rutile titanium dioxide (100) surface in No. 136, 4.6 Å film | GGA-PBEsol | surface energy: 0.77 J/m2; vs lab value: TiO2 (rutile, P42/mnm): mean surface energy 2.2 J/m² (calorimetry)
hexagonal titanium monosulfide (11-20) surface in No. 187, 6.4 Å film | GGA-PBEsol | surface energy: 1.93 J/m2
wurtzite ZnO in P63mc, (10-10) surface, 11.2 Å film | GGA-PBEsol | surface energy: 1.01 J/m2
aluminum (110) surface, 5.6 Å film | r²SCAN (remark: doubtful: it includes the strain energy of another functional's geometry) | surface energy: 1.02 J/m2; vs lab value: Al (Fm-3m): mean surface energy 0.98 J/m²
TiSiC2 in P3m1, (11-20) surface, 6.5 Å film | GGA-PBE | surface energy: 1.86 J/m2
orthorhombic AgAuPdSn (100) surface in No. 31, 9.4 Å film | PET-OMat-S (machine-learned potential) | surface energy: 0.65 J/m2
orthorhombic RhIrO4 (100) surface in No. 65, 12.8 Å film | revPBE (remark: doubtful: it includes the strain energy of another functional's geometry) | surface energy: 1.35 J/m2
rhombohedral Al3Ni2 (10-11) surface in No. 166, 7.1 Å film | GGA-PBEsol | surface energy: 1.65 J/m2